PBEsol run on CsRbTl2I4 in P2/m, neutral Cs-on-Rb antisite, 32-atom cell, from the pure elements finished: defect formation energy = -0.11 eV
PBEsol run on AlRu₄Ti₃ in Pmmm, orthorhombic, neutral Ru_Al defect, 32-atom host supercell, chemical potentials taken from the elemental phases finished: defect formation energy = 2.45 eV
HSE06 run on In3GaAl4As8 in Pm, neutral Al vacancy (site 1 of 4), 32-atom cell, from the pure elements (remark: doubtful: it includes the strain energy of another functional's geometry) finished: defect formation energy = 4.70 eV
PET-MAD-S 1.6 (machine-learned potential) run on Al₇NiTi₄ in Immm, orthorhombic, neutral Va_Al defect (next to 6 Al, 2 Ni and 4 Ti), 36-atom host supercell, chemical potentials taken from the elemental phases finished: defect formation energy = 2.49 eV
PBEsol run on RuTiZr₂N₄ in P2₁/m, monoclinic, neutral Va_N defect (next to 3 Ti and 3 Zr), 32-atom host supercell, chemical potentials taken from the elemental phases finished: defect formation energy = 3.43 eV
r²SCAN+SOC run on SnZrHf in Pnma, orthorhombic, neutral Hf_Sn defect, 24-atom host supercell, chemical potentials taken from the elemental phases (remark: doubtful: it includes the strain energy of another functional's geometry) finished: defect formation energy = 1.67 eV
rVV10 run on GaIn₇Se₄S₄ in P1, triclinic, neutral Seᵢ defect, 32-atom host supercell, chemical potentials taken from the elemental phases finished: defect formation energy = 1.24 eV
HSE06 run on Ga₇InAs₃Sb₅ in Pm, monoclinic, neutral Va_Ga defect (site 4 of 7), 32-atom host supercell, chemical potentials taken from the elemental phases (remark: doubtful: it includes the strain energy of another functional's geometry) finished: defect formation energy = 2.33 eV
r²SCAN+SOC run on Nb4C2SiSn in P-6m2, neutral Nb-on-Si antisite, 32-atom cell, from the pure elements finished: defect formation energy = 2.88 eV
HSE06 run on BiZn₂ScO₆ in R3, rhombohedral, neutral Va_O defect (site 2 of 2), 40-atom host supercell, chemical potentials taken from the elemental phases (remark: doubtful: it includes the strain energy of another functional's geometry) finished: defect formation energy = 2.29 eV
HSE06 run on Sn2Ge4SeTe5 in P1, neutral Te vacancy (site 3 of 5), 24-atom cell, from the pure elements (remark: doubtful: it includes the strain energy of another functional's geometry) finished: defect formation energy = 1.86 eV
HSE06 run on TlBaO₆I in P312, trigonal, neutral Oᵢ defect, 27-atom host supercell, chemical potentials taken from the elemental phases finished: defect formation energy = 1.71 eV